{"compound": "monoclinic Co5Ru", "space_group": "P2/m, monoclinic", "system": "(001) slab, 6.2 Å film", "method": "DFT (PBE)", "spin polarisation near the Fermi level [%]": -55.81, "maximum local spin moment [μB]": 1.943}
{"compound": "chalcopyrite CuAlSe2", "space_group": "I-42d", "system": "(110) surface, 5.9 Å film", "method": "PET-OMat-S (machine-learned potential)", "γ_surf [J m⁻²]": 0.32}
{"compound": "trigonal Hf6O", "space_group": "P-31c, trigonal", "system": "neutral H(i) center, 42-atom cell, Hf-rich", "method": "DFT (PBEsol)", "defect formation enthalpy ΔHf [eV]": -0.38}
{"compound": "WIr3O8", "space_group": "Immm", "system": "Bi substituting for Ir (site 1 of 2), 1 in 6", "method": "BLYP", "energy of substitution [eV]": 0.38}
{"compound": "monoclinic Cd2P3I", "space_group": "C2/c, monoclinic", "system": "(001) slab, 7.4 Å film", "method": "r2SCAN meta-GGA", "remark": "doubtful: a missing or small moment may come from starting with too little spin, or none", "E_vac − E_CBM [eV]": 4.67}
{"compound": "monoclinic K2GeAs2", "space_group": "C2/c, monoclinic", "system": "Se(As) center, 1 in 12", "method": "DFT (PBE)", "a [angstrom]": 9.736, "unit-cell parameter b [angstrom]": 13.50, "lattice constant c [angstrom]": 6.667, "average distance from the impurity site to the 2 nearest atoms [angstrom]": 2.709, "volume change per atom [%]": 0.248}
{"compound": "Cd3HgTe4", "space_group": "Cm", "system": "(010) surface, 9.2 Å film", "method": "DFT-LDA", "remark": "doubtful: it includes the strain energy of another functional's geometry", "γ_surf [J m⁻²]": 0.28}
{"compound": "YScAl2N4", "space_group": "R-3m", "system": "neutral Sc vacancy, 32-atom cell, from the pure elements", "method": "MACE-MPA-0 (machine-learned potential)", "defect formation enthalpy ΔHf [eV]": 6.80}
{"compound": "tetragonal Be2Li2GeS", "space_group": "P4mm, tetragonal", "system": "neutral V(Ge) center, 24-atom cell, from the pure elements", "method": "DFT-LDA", "remark": "doubtful: it includes the strain energy of another functional's geometry", "defect formation enthalpy ΔHf [eV]": 3.30}
{"compound": "rhombohedral ScTe2Sb3Se", "space_group": "R3m, rhombohedral", "system": "(11-20) slab, 4.2 Å film", "method": "r2SCAN+D3(BJ)-ATM", "remark": "doubtful", "mean density of states in a window of roughly ±0.2 eV centred on EF [states/eV per atom]": 0.262}
{"compound": "cubic Pb4TeSe3", "space_group": "Pm-3m, cubic", "method": "LAK", "heat of formation [eV per atom]": -0.63}
{"compound": "orthorhombic ZrW2TaSe8", "space_group": "Pmm2, orthorhombic", "method": "MACE-MPA-0 (machine-learned potential)", "remark": "doubtful: it includes the strain energy of another functional's geometry", "heat of formation [eV per atom]": -0.75}